Crystal  Case  Method  Remark  Result
amorphous SiO2 with 4.1 OH per nm²  N atom (in C12H34N4Zr; bonded to H, 2 C and Zr; donating an H bond to O) of reacted Zr(NEtMe)4 (turned into C12H34N4Zr (with H2 from the slab, on O)), coverage 0.69 per nm²  r2SCAN on r2SCAN+rVV10 geometries  one small patch, and a learned potential made the glass; the surface is metastable, as it has a lower form; other products may be lower  Bader charge of N (ground state) -1.24 e; Bader charge of N (with the core hole, counting its charge) -1.21 e; adsorbate's gain of Bader electrons with the core hole (which overstates the charge transfer) 0.10
NH₂- and NH-covered beta-phase Si₃N₄(0001) (6.0 and 6.0 per nm², respectively)  surface N atom (bonded to 2 H and Si, and to Al of the adsorbate; donating an H bond to N; 0.1 Å above the adsorbate-free surface's top heavy atom) beside intact adsorbed Al(NMe2)3, at a coverage of 0.67/nm²  r2SCAN on r2SCAN+rVV10 geometries  -  Bader charge of N (ground state) -1.72 e; Bader charge of N (with the core hole, counting its charge) -1.50 e
GaN  silicon–hydrogen complex (Si(Ga)–Hᵢ), charge 0, atom: N with 1 Si at 1.93 Å and 3 Ga at 2.00 Å, 1.9 Å from the defect  DFT-r2SCAN  -  Bader charge of N (ground state) -1.77 e; change in the Bader charge of N (from the perfect crystal) -0.16 e